Ag4Mg (space group I4/m, no. 87), compare: elements / LDA / DFT-LDA bandgap Eg: 0.00 eV
NbMoSeS2 (space group P21/m), compare: mixture / LDA / DFT-LDA bandgap Eg: 0.00 eV